{"formula": "monoclinic HfO₂", "sg": "P2₁/c", "case": "Ni_{Hf}, charge -2, 2 unpaired electrons", "xc": "DFT-HSE06", "Ni–O distance (7th nearest O atom) [Å]": 2.69, "k_stretch(Ni–O) for the 7th nearest O [eV/Å²]": -0.8}